{"compound": "Y2Sc2InN5", "space_group": "R3m", "system": "neutral Sc-on-Y antisite (site 2 of 2), 30-atom cell", "method": "GGA-PBEsol", "mean outward shift of the defect site's first shell of neighbours [Å]": -0.070, "largest shift of a host atom [Å]": 0.081}
{"compound": "PtPdGe₂", "space_group": "Pmc2₁, no. 26", "system": "(010) facet, slab thickness = 18.5 Å", "method": "r²SCAN", "density of states within about 0.2 eV of the Fermi level [states/eV per atom]": 0.418}